{"compound": "Al2 N1 P1", "space_group": "P-4m2", "method": "HSE", "remark": "doubtful: it includes the strain energy of another functional's geometry", "energy of mixing ΔE_mix (reference states: AlP and AlN, both in space group F-43m) [meV/atom]": 312.7}